Compound & Case & Functional & Remark & log10 of the net rate per site in s⁻¹ at 150 °C, ignoring competing reactions & log10 of the net rate per site in s⁻¹ at 250 °C, ignoring competing reactions & log10 of the net rate per site in s⁻¹ at 350 °C, ignoring competing reactions & log10 of the net rate per site in s⁻¹ at 450 °C, ignoring competing reactions \\
\hline
amorphous SiO$_{2}$ with 4.1×10¹⁴ OH/cm² & reaction C3H9OSi* + H* → C3H10OSi at a full inhibitor layer of (dimethylamino)trimethylsilane (bound by SiMe3(NMe2) + H* → SiC3H9* + C2H7N; 2.8 per nm²), slab cell with a surface area of 1.45 nm² & transition-state theory on HSE06-D3(BJ)//r2SCAN+rVV10 & r2SCAN+rVV10 missed its lab check on layers' densities and losses; a lower path may exist; an unconfirmed saddle; one patch of a glass that a learned potential made; the loss may only thin the layer; the slab has a lower form; with estimated vibrations & -7.2 & -2.5 & 0.2 & 2.1 \\